compound; symmetry; system; method; remark; result; experiment
Mg3CdN2I2; Cmm2; +0.8% uniaxial strain along [010]; PBE+D3; -; "E_strained − E_unstrained 0.469 meV per atom; uniaxial normal stress (compression negative) 0.801 GPa"; -
BaSc2HfO6; P4/mmm; -; CHGNet 0.3.0 (machine-learned potential); without LO-TO splitting; highest optical phonon frequency at Γ 797 cm^-1; -
vanadium niobium oxide VNbO4; Pmma; -; r2SCAN+D3(BJ)-ATM; -; magnetic moment per atom 0.3 μB per atom; -
Pb3HfTi2O9; Pmm2; -; SevenNet-l3i5 (machine-learned potential); -; minimum optical phonon frequency ω_min at the Γ point (imaginary modes negative) 39.28 cm^-1; -
RuNiGeSi; P2_1; +1% strain applied along the [010] axis; PBEsol; -; "maximum first-shell Si–neighbour separation r_max 2.967 Å; mean strain normal to the load axis -0.355 %"; -
Ag3FBr2; P-3m1; -; RPBE; without LO-TO splitting; highest optical phonon frequency at Γ 177 cm^-1; -
Hf2CTe2; I4/mmm; -; r2SCAN+D3(BJ); doubtful; lattice constant c 13.19 Å; -
CoCd2; Fddd; -; RPBE; -; magnetic moment per atom 0.4 μB per atom; -
silica (SiO2); P6_222; [1-100] axis strained by +1.5%, remaining dimensions unchanged; HSE06@PBE; -; calculated energy band gap 7.4 eV; unstrained SiO2 (α-quartz, P3121): band gap = 8.9 eV
Hg2PH; R3m; -; PBEsol; -; heat of formation 0.4 eV per atom; -
HfTaNi2 intermetallic; P4/mmm; -; PBEsol; -; "unit cell dimension a 3.080 Å; lattice constant c 6.266 Å; crystal density 13.32 g/cm3; mean NN distance 2.635 Å"; -
γ-titanium aluminide; P4/mmm; -; PBEsol; -; minimum optical phonon frequency ω_min at the Γ point (imaginary modes negative) 272.1 cm^-1; -
Zn2AgAl intermetallic; F-43m; -; PBE; -; atomic volume 16 Å3/atom; -
MgPtZn intermetallic; Imma; -; PBEsol; -; mean density of states in a window of roughly ±0.2 eV centred on E_F 0.310 states/eV per atom; -
CeO; Fm-3m; -; MACE-MPA-0 (machine-learned potential); -; atomic volume 15 Å3/atom; -
tungsten molybdenum nitride W3Mo5N8; P-6m2; -1.5% (0001) biaxial strain; PBEsol; -; atomic volume 10 Å3/atom; -